Calculated properties

- W₃Te₂Se₄ (space group P-6m2), p-type carriers: r2SCAN with spin–orbit coupling (remark: The undoped crystal's own electrons and holes change the coefficient by 10 μV/K or more up to 10¹⁸ per cm³ at 600 K and up to 10¹⁹ at 900 K, and the second set's often at heavier doping and lower temperature too. Those values, of which some even have their sign reversed, hang on the gap, and on giving electrons and holes the same relaxation time. r2SCAN usually makes a gap too narrow. HSE06 gives these bands a gap of 0.77 eV) maximum PF/τ at room temperature with a Seebeck coefficient of at least 100 μV/K in magnitude 2.4 ×10¹⁰ W/(m K² s), maximum PF/τ at 600 K with a Seebeck coefficient of at least 100 μV/K in magnitude 4.9 ×10¹⁰ W/(m K² s)
- melilite-type Sr₂ZnGe₂O₇, p-type carriers: HSE06 with spin–orbit coupling (remark: The holes are so heavy that they may hop rather than move in bands, which the calculation assumes) (S²σ/τ)_max at room temperature 13 ×10¹⁰ W/(m K² s), (S²σ/τ)_max at T = 600 K 16 ×10¹⁰ W/(m K² s), (S²σ/τ)_max at T = 900 K 16 ×10¹⁰ W/(m K² s)
- 6H-ZnS, p-type carriers: r2SCAN with spin–orbit coupling (S²σ/τ)_max at room temperature 9.1 ×10¹⁰ W/(m K² s)
- MoTe₂ (space group P-6m2), n-type carriers: HSE06 with spin–orbit coupling (S²σ/τ)_max at room temperature 21 ×10¹⁰ W/(m K² s), (S²σ/τ)_max at T = 600 K 51 ×10¹⁰ W/(m K² s), (S²σ/τ)_max at T = 900 K 74 ×10¹⁰ W/(m K² s)
- MgS (space group R3m), p-type carriers: r2SCAN with spin–orbit coupling (S²σ/τ)_max at room temperature 12 ×10¹⁰ W/(m K² s), (S²σ/τ)_max at T = 600 K 33 ×10¹⁰ W/(m K² s), (S²σ/τ)_max at T = 900 K 51 ×10¹⁰ W/(m K² s)
- NiHf₂S₄ (space group Cm), p-type carriers: HSE06 with spin–orbit coupling maximum PF/τ at room temperature with a Seebeck coefficient of at least 100 μV/K in magnitude 5.8 ×10¹⁰ W/(m K² s), maximum PF/τ at 600 K with a Seebeck coefficient of at least 100 μV/K in magnitude 23 ×10¹⁰ W/(m K² s)
- delta-GaSe (space group P6₃mc), n-type carriers: r2SCAN with spin–orbit coupling maximum PF/τ at room temperature with a Seebeck coefficient of at least 100 μV/K in magnitude 17 ×10¹⁰ W/(m K² s)
- Pd₂Sc₂O₇ (space group Fd-3m), p-type carriers: HSE06 with spin–orbit coupling (remark: The holes are so heavy that they may hop rather than move in bands, which the calculation assumes) (S²σ/τ)_max at room temperature 20 ×10¹⁰ W/(m K² s), (S²σ/τ)_max at T = 600 K 26 ×10¹⁰ W/(m K² s), (S²σ/τ)_max at T = 900 K 27 ×10¹⁰ W/(m K² s)
- melilite-type Ba₂ZnGe₂O₇, p-type carriers: r2SCAN with spin–orbit coupling (S²σ/τ)_max at room temperature 5.6 ×10¹⁰ W/(m K² s), (S²σ/τ)_max at T = 600 K 11 ×10¹⁰ W/(m K² s), (S²σ/τ)_max at T = 900 K 12 ×10¹⁰ W/(m K² s)
- LaHO (space group P4/nmm), p-type carriers: HSE06 with spin–orbit coupling (S²σ/τ)_max at T = 900 K 12 ×10¹⁰ W/(m K² s)
- Li₂In₂SiS₆ (space group Cc), p-type carriers: HSE06 with spin–orbit coupling (S²σ/τ)_max at T = 600 K 22 ×10¹⁰ W/(m K² s), (S²σ/τ)_max at T = 900 K 30 ×10¹⁰ W/(m K² s)
- BiAlTeO₆ (space group P-31c), p-type carriers: HSE06 with spin–orbit coupling (S²σ/τ)_max at room temperature 8.2 ×10¹⁰ W/(m K² s)
- WMo₂S₆ (space group P3m1), n-type carriers: r2SCAN with spin–orbit coupling (remark: The undoped crystal's own electrons and holes change the coefficient by 10 μV/K or more up to 10¹⁸ per cm³ at 900 K, and the second set's often at heavier doping and lower temperature too. Those values hang on the gap, and on giving electrons and holes the same relaxation time. r2SCAN usually makes a gap too narrow. HSE06 gives these bands a gap of 1.45 eV) (S²σ/τ)_max at room temperature 23 ×10¹⁰ W/(m K² s), (S²σ/τ)_max at T = 600 K 48 ×10¹⁰ W/(m K² s), (S²σ/τ)_max at T = 900 K 66 ×10¹⁰ W/(m K² s)
- Li₂CeP₂ (space group P-3m1), n-type carriers: HSE06 with spin–orbit coupling (remark: The electrons are so heavy that they may hop rather than move in bands, which the calculation assumes) (S²σ/τ)_max at room temperature 12 ×10¹⁰ W/(m K² s), (S²σ/τ)_max at T = 600 K 16 ×10¹⁰ W/(m K² s), (S²σ/τ)_max at T = 900 K 17 ×10¹⁰ W/(m K² s)
- Ba₂ZrTiS₆ (space group R-3m), n-type carriers: HSE06 with spin–orbit coupling (S²σ/τ)_max at room temperature 4.9 ×10¹⁰ W/(m K² s)
- Ba₃Mg₂Cu₂Sb₄ (space group P-3m1), p-type carriers: r2SCAN with spin–orbit coupling (remark: The undoped crystal's own electrons and holes change the coefficient by 10 μV/K or more up to 10¹⁹ per cm³ at 600 K and up to 10¹⁹ at 900 K, and the second set's often at heavier doping and lower temperature too. Those values hang on the gap, and on giving electrons and holes the same relaxation time. r2SCAN usually makes a gap too narrow. HSE06 gives these bands a gap of 0.56 eV) maximum PF/τ at room temperature with a Seebeck coefficient of at least 100 μV/K in magnitude 2.3 ×10¹⁰ W/(m K² s)
- WMo₂Te₂Se₄ (space group P3m1), n-type carriers: r2SCAN with spin–orbit coupling (remark: The undoped crystal's own electrons and holes change the coefficient by 10 μV/K or more up to 10¹⁸ per cm³ at 600 K and up to 10¹⁹ at 900 K, and the second set's often at heavier doping and lower temperature too. Those values hang on the gap, and on giving electrons and holes the same relaxation time. r2SCAN usually makes a gap too narrow. HSE06 gives these bands a gap of 0.69 eV) maximum PF/τ at room temperature with a Seebeck coefficient of at least 100 μV/K in magnitude 5.2 ×10¹⁰ W/(m K² s), maximum PF/τ at 600 K with a Seebeck coefficient of at least 100 μV/K in magnitude 16 ×10¹⁰ W/(m K² s)
- Cu₂Al₂TeS₃ (space group C2), p-type carriers: HSE06 with spin–orbit coupling (S²σ/τ)_max at room temperature 24 ×10¹⁰ W/(m K² s), (S²σ/τ)_max at T = 600 K 45 ×10¹⁰ W/(m K² s), (S²σ/τ)_max at T = 900 K 53 ×10¹⁰ W/(m K² s)
- CdZn4Te5 (space group P3m1), electrons: HSE06 with spin–orbit coupling maximum PF/τ at room temperature with a Seebeck coefficient of at least 100 μV/K in magnitude 1.3 ×10¹⁰ W/(m K² s), maximum PF/τ at 600 K with a Seebeck coefficient of at least 100 μV/K in magnitude 4.0 ×10¹⁰ W/(m K² s)
- β-InSe, n-type carriers: HSE06 with spin–orbit coupling maximum PF/τ at 600 K with a Seebeck coefficient of at least 100 μV/K in magnitude 3.9 ×10¹⁰ W/(m K² s), maximum PF/τ at 900 K with a Seebeck coefficient of at least 100 μV/K in magnitude 8.3 ×10¹⁰ W/(m K² s)
- monoclinic Ca₂Nb₂O₇, p-type carriers: HSE06 with spin–orbit coupling (remark: The holes are so heavy that they may hop rather than move in bands, which the calculation assumes) (S²σ/τ)_max at T = 600 K 6.1 ×10¹⁰ W/(m K² s)
- Cu₂O (space group P2₁/m), p-type carriers: HSE06 with spin–orbit coupling maximum PF/τ at room temperature with a Seebeck coefficient of at least 100 μV/K in magnitude 3.8 ×10¹⁰ W/(m K² s), maximum PF/τ at 600 K with a Seebeck coefficient of at least 100 μV/K in magnitude 13 ×10¹⁰ W/(m K² s)
- Bi2Te3-type In₂Te₃, p-type carriers: r2SCAN with spin–orbit coupling (remark: The undoped crystal's own electrons and holes change the coefficient by 10 μV/K or more up to 10²¹ per cm³ at 300 K, up to 10²¹ at 600 K and up to 10²¹ at 900 K, and the second set's often at heavier doping and lower temperature too. Those values hang on the overlap, and on giving electrons and holes the same relaxation time. r2SCAN can close a real gap. HSE06 gives these bands no gap) (S²σ/τ)_max at T = 900 K 0.68 ×10¹⁰ W/(m K² s)
- Bi₂Ge₃Te₆ (space group R-3m), p-type carriers: r2SCAN with spin–orbit coupling (remark: The undoped crystal's own electrons and holes change the coefficient by 10 μV/K or more up to 10¹⁸ per cm³ at 300 K, up to 10²⁰ at 600 K and up to 10²⁰ at 900 K, and the second set's often at heavier doping and lower temperature too. Those values hang on the gap, and on giving electrons and holes the same relaxation time. r2SCAN usually makes a gap too narrow. HSE06 gives these bands a gap of 0.19 eV) (S²σ/τ)_max at room temperature 41 ×10¹⁰ W/(m K² s), (S²σ/τ)_max at T = 600 K 65 ×10¹⁰ W/(m K² s), (S²σ/τ)_max at T = 900 K 75 ×10¹⁰ W/(m K² s)
- BaZr₂F₁₀ (space group C2/c), p-type carriers: r2SCAN with spin–orbit coupling (remark: The holes are so heavy that they may hop rather than move in bands, which the calculation assumes) (S²σ/τ)_max at room temperature 3.1 ×10¹⁰ W/(m K² s)
- Bi4SiSe7 (space group P-3m1), electrons: HSE06 with spin–orbit coupling (S²σ/τ)_max at room temperature 1.9 ×10¹⁰ W/(m K² s), (S²σ/τ)_max at T = 600 K 5.0 ×10¹⁰ W/(m K² s), (S²σ/τ)_max at T = 900 K 12 ×10¹⁰ W/(m K² s)
- fluorapatite (Ca₅(PO₄)₃F), p-type carriers: HSE06 with spin–orbit coupling (remark: The holes are so heavy that they may hop rather than move in bands, which the calculation assumes) (S²σ/τ)_max at room temperature 5.2 ×10¹⁰ W/(m K² s), (S²σ/τ)_max at T = 600 K 7.4 ×10¹⁰ W/(m K² s), (S²σ/τ)_max at T = 900 K 8.1 ×10¹⁰ W/(m K² s)
- SrLaAuS₃ (space group Cmcm), p-type carriers: r2SCAN with spin–orbit coupling maximum PF/τ at room temperature with a Seebeck coefficient of at least 100 μV/K in magnitude 7.3 ×10¹⁰ W/(m K² s)
- Cs₂S₂O₈ (space group P2₁/c), p-type carriers: HSE06 with spin–orbit coupling (remark: The holes are so heavy that they may hop rather than move in bands, which the calculation assumes) (S²σ/τ)_max at room temperature 3.4 ×10¹⁰ W/(m K² s), (S²σ/τ)_max at T = 600 K 2.8 ×10¹⁰ W/(m K² s), (S²σ/τ)_max at T = 900 K 2.2 ×10¹⁰ W/(m K² s)
- Zn₂Al₂S₅ (space group P2₁), n-type carriers: HSE06 with spin–orbit coupling (S²σ/τ)_max at room temperature 15 ×10¹⁰ W/(m K² s), (S²σ/τ)_max at T = 600 K 38 ×10¹⁰ W/(m K² s), (S²σ/τ)_max at T = 900 K 53 ×10¹⁰ W/(m K² s)
- LiAlCl₄ (space group P2₁/c), p-type carriers: HSE06 with spin–orbit coupling (remark: The holes are so heavy that they may hop rather than move in bands, which the calculation assumes) (S²σ/τ)_max at T = 600 K 7.9 ×10¹⁰ W/(m K² s), (S²σ/τ)_max at T = 900 K 7.9 ×10¹⁰ W/(m K² s)
- BaCaSi (space group Pnma), n-type carriers: HSE06 with spin–orbit coupling (S²σ/τ)_max at room temperature 3.3 ×10¹⁰ W/(m K² s), (S²σ/τ)_max at T = 600 K 11 ×10¹⁰ W/(m K² s), (S²σ/τ)_max at T = 900 K 19 ×10¹⁰ W/(m K² s)